Q: What does HSE06 hybrid DFT give for LiScTiO4 (Cmcm)?
A: The calculated lowest direct bandgap is 5.06 eV.